formula; symmetry; system; method; remark; result
trigonal Ba1 Ga1 H1 Sn1; #156; La atom occupying a Ba lattice site; HSE06; -; "E(1+/0) - E_VBM 0.82 eV; E_CBM - E(1+/0) 0.00 eV"
LaMg2NbN4; Pmn21; interstitial H; r2SCAN with HSE06 band edges; -; "E(1+/1−) - E_VBM 2.39 eV; E_CBM - E(1+/1−) 1.11 eV"
orthorhombic Al1 Cu1 Hg2 Te4; #31; Al-on-Cu antisite; r2SCAN+rVV10 with HSE06 band edges; further charges may be stable; "E(2+/1+) - E_VBM 0.99 eV; E_CBM - E(2+/1+) 0.02 eV; E(1+/0) - E_VBM 1.01 eV; E_CBM - E(1+/0) 0.01 eV"
CaSn2F6; P-1; interstitial H; HSE06; -; "E(1+/1−) - E_VBM 2.66 eV; E_CBM - E(1+/1−) 1.64 eV"